Simulation summary

formula & space group & functional & result \\
\hline
PtNb₃Ta₂ & Cmmm, #65 & DFT-r2SCAN & density 13.27 g/cm³; mean distance to the nearest neighbour 2.795 Å; lattice constant a 4.628 Å; lattice constant b 13.52 Å; lattice constant c 3.344 Å; mean distance from Nb to its 8 nearest neighbours 2.830 Å \\
AuAsO₄ & C2/c, #15 & DFT-r2SCAN & density 6.062 g/cm³; mean distance to the nearest neighbour 1.757 Å; lattice constant a 8.068 Å; lattice constant b 5.833 Å; lattice constant c 7.865 Å; β of the conventional cell 96.15 ° \\
Sb₁₆Te₅Se & P2/m, #10 & r2SCAN+rVV10 & density 6.416 g/cm³; mean distance to the nearest neighbour 2.963 Å; lattice constant a 7.433 Å; lattice constant b 4.307 Å; lattice constant c 21.68 Å; β of the conventional cell 96.39 ° \\
RhCo₃Y₂B₄C₂ & C222, #21 & DFT-r2SCAN & density 6.594 g/cm³; mean distance to the nearest neighbour 1.869 Å; lattice constant a 5.042 Å; lattice constant b 10.39 Å; lattice constant c 5.043 Å; mean distance from Rh to its 4 nearest neighbours 2.148 Å \\
Mo₃Ta₃CN₅ & P2, #3 & DFT-r2SCAN & density 12.04 g/cm³; mean distance to the nearest neighbour 2.192 Å; lattice constant a 4.082 Å; lattice constant b 5.037 Å; lattice constant c 6.405 Å; β of the conventional cell 107.1 ° \\
Cu₂Ni₁₂PtAl & I4/mmm, #139 & DFT-r2SCAN & density 9.883 g/cm³; mean distance to the nearest neighbour 2.474 Å; lattice constant a 5.019 Å; lattice constant c 14.05 Å; mean distance from Pt to its 12 nearest neighbours 2.524 Å; mean distance from Al to its 12 nearest neighbours 2.510 Å \\
HgAg₂GeTeS₃ & P1, #1 & DFT-r2SCAN & density 5.920 g/cm³; mean distance to the nearest neighbour 2.400 Å; lattice constant a 5.872 Å; lattice constant b 6.046 Å; lattice constant c 6.950 Å; mean distance from Te to its 4 nearest neighbours 2.748 Å \\
SnCd₂GeP₂As₂ & C2, #5 & DFT-r2SCAN & density 5.146 g/cm³; mean distance to the nearest neighbour 2.454 Å; lattice constant a 8.391 Å; lattice constant b 11.47 Å; lattice constant c 5.911 Å; β of the conventional cell 134.6 ° \\
Fe2Si7GeAs3P5 & P1 & DFT-r2SCAN & density 4.180 g/cm³; mean distance to the nearest neighbour 2.279 Å; lattice constant a 6.134 Å; lattice constant b 6.334 Å; lattice constant c 8.687 Å; mean distance from Si to its 4 nearest neighbours 2.322 Å \\
Hg₂Cd₈Te₃SSe₆ & Pm, #6 & DFT-PBEsol & density 6.111 g/cm³; mean distance to the nearest neighbour 2.644 Å; lattice constant c 18.07 Å; β of the conventional cell 97.89 °; mean distance from S to its 4 nearest neighbours 2.563 Å; mean distance from Te to its 4 nearest neighbours 2.783 Å \\
V₃NbAs₄Te₄ & C2, #5 & DFT-r2SCAN & density 7.207 g/cm³; mean distance to the nearest neighbour 2.660 Å; lattice constant a 6.479 Å; lattice constant b 12.47 Å; lattice constant c 6.484 Å; β of the conventional cell 111.7 ° \\
Zn₆Cd₂SeSTe₆ & Cm, #8 & DFT-HSE06 & density 5.439 g/cm³; mean distance to the nearest neighbour 2.582 Å; lattice constant a 28.27 Å; lattice constant b 4.326 Å; lattice constant c 7.488 Å; β of the conventional cell 95.05 ° \\
Al5InSb6 & P31m & DFT-r2SCAN & density 4.464 g/cm³; mean distance to the nearest neighbour 2.687 Å; lattice constant a 7.618 Å; lattice constant c 7.255 Å; mean distance from In to its 4 nearest neighbours 2.824 Å; mean distance from Al to its 4 nearest neighbours 2.680 Å \\
SrAsP2 & P-1 & DFT-HSE06 & density 3.965 g/cm³; mean distance to the nearest neighbour 2.434 Å; lattice constant a 4.641 Å; lattice constant b 6.823 Å; lattice constant c 7.016 Å; mean distance from Sr to its 9 nearest neighbours 3.277 Å \\
La2InGaO6 & P21/c & DFT-HSE06 & density 7.175 g/cm³; mean distance to the nearest neighbour 2.095 Å; lattice constant a 5.608 Å; lattice constant b 5.748 Å; lattice constant c 9.756 Å; β of the conventional cell 124.7 ° \\
InLiCa₁₀ & P-1, #2 & DFT-r2SCAN & density 1.865 g/cm³; mean distance to the nearest neighbour 3.423 Å; lattice constant a 7.017 Å; lattice constant b 8.069 Å; lattice constant c 9.464 Å; mean distance from In to its 8 nearest neighbours 3.377 Å \\
CaPbBa₂Se₃S & P1, #1 & DFT-HSE06 & density 5.259 g/cm³; mean distance to the nearest neighbour 3.065 Å; lattice constant a 8.882 Å; lattice constant b 8.883 Å; lattice constant c 8.910 Å; mean distance from Pb to its 6 nearest neighbours 3.098 Å \\
K2TlPO4 & I-42m & DFT-HSE06 & density 4.315 g/cm³; mean distance to the nearest neighbour 1.991 Å; lattice constant a 6.403 Å; lattice constant c 7.087 Å; mean distance from K to its 4 nearest neighbours 2.626 Å \\
AuPt₃NiSc & R3m, #160 & DFT-r2SCAN & density 15.36 g/cm³; mean distance to the nearest neighbour 2.636 Å; lattice constant a 5.281 Å; lattice constant c 11.89 Å; mean distance from Ni to its 6 nearest neighbours 2.501 Å; mean distance from Pt to its 6 nearest neighbours 2.594 Å \\
Al₂YbGe₂ & P-3m1, #164 & DFT-r2SCAN & density 5.947 g/cm³; mean distance to the nearest neighbour 2.620 Å; shortest distance between two atoms 2.529 Å \\
GaAlZnSiAs₄ & I-4, #82 & DFT-HSE06 & density 4.558 g/cm³; mean distance to the nearest neighbour 2.402 Å; lattice constant a 5.659 Å; lattice constant c 11.15 Å; mean distance from Ga to its 4 nearest neighbours 2.458 Å; mean distance from Al to its 4 nearest neighbours 2.455 Å \\
MnTiLaB₂ & F222, #22 & DFT-PBEsol & density 5.936 g/cm³; mean distance to the nearest neighbour 2.357 Å; mean distance from Mn to its 4 nearest neighbours 2.193 Å; mean distance from Ti to its 4 nearest neighbours 2.193 Å \\
TlHg₂CsTe₂Se₂ & C2, #5 & DFT-r2SCAN & density 6.091 g/cm³; mean distance to the nearest neighbour 2.748 Å; lattice constant a 11.37 Å; lattice constant b 9.674 Å; lattice constant c 7.202 Å; β of the conventional cell 127.5 ° \\
Hf3TaSb4 & R3 & DFT-r2SCAN & density 11.65 g/cm³; mean distance to the nearest neighbour 2.877 Å; lattice constant a 7.896 Å; lattice constant c 9.533 Å; mean distance from Hf to its 13 nearest neighbours 3.182 Å; mean distance from Ta to its 13 nearest neighbours 3.174 Å \\